Simulation summary

TiRu2Ge (Fm-3m), +1.8% shear strain between [110] and [001] by r2SCAN meta-GGA (remark: without LO-TO splitting) => highest phonon wavenumber at q = 0 (without LO–TO splitting) 255 1/cm
As₂SSe₂ (R-3m) by DFT-LDA (remark: without LO-TO splitting) => highest phonon wavenumber at q = 0 (without LO–TO splitting) 263 1/cm